When tetragonal Ba₂RuTaO₆ [P4/mmm, #123] is calculated with MACE-MPA-0 (machine-learned potential), the VRH shear modulus G is 71.40 GPa and the Hill-averaged Young's modulus is 185.9 GPa.
When cubic Ca₃ZnSe₄ [Pm3̄m, #221] is calculated with SevenNet-0 (machine-learned potential), the VRH shear modulus G is 25.21 GPa, the Hill-averaged Young's modulus is 65.12 GPa, the second-order elastic constant C11 is 94.92 GPa, the second-order elastic constant C12 is 30.67 GPa, the second-order elastic constant C44 is 21.42 GPa and the Poisson's ratio (Hill) is 0.292.